{"compound": "ZrO2", "system": "(100)-oriented film, around 9 angstroms thick, outermost zirconium swapped out for tin", "method": "DFT (PBE)", "valence band maximum below the vacuum level [eV]": 5.75}
{"compound": "GaAl5N3As3", "space_group": "P3m1", "system": "neutral N interstitial, 48-atom cell, from the pure elements", "method": "PET-MAD-S 1.6 (machine-learned potential)", "energy of formation [eV]": 2.89}
{"compound": "PdCoO2 delafossite", "system": "(11-20) slab, 4.3 Å thick", "method": "DFT (PBEsol)", "remark": "doubtful: it includes the strain energy of another functional's geometry", "γ_surf [J/m²]": 1.81}
{"compound": "face-centered cubic Ir", "system": "(001) slab, 13.4 Å thick", "method": "DFT (LDA)", "vacuum work function [eV]": 5.65, "experiment": "work function 5.67 eV (fcc, single crystal, (001) face)"}
{"compound": "LiCuIn4", "space_group": "I422", "system": "(100) surface, 13.5 Å film", "method": "DFT (PBE)", "γ_surf [J/m²]": 0.50}
{"compound": "WMo5", "space_group": "P2/m", "system": "(100) surface, 8.1 Å film", "method": "DFT (r2SCAN)", "γ_surf [J/m²]": 3.33}
{"compound": "rock-salt PbSe", "space_group": "Fm-3m, #225", "system": "iodine at the selenium position (I_Se), 1 out of 16", "method": "DFT (LDA)", "remark": "doubtful: it includes the strain energy of another functional's geometry", "substitution energy [eV]": -0.23}
{"compound": "GaAl4P4As", "space_group": "Cm, #8", "system": "(010) slab, 7.9 Å thick", "method": "DFT (LDA)", "remark": "doubtful: it includes the strain energy of another functional's geometry", "γ_surf [J/m²]": 1.00}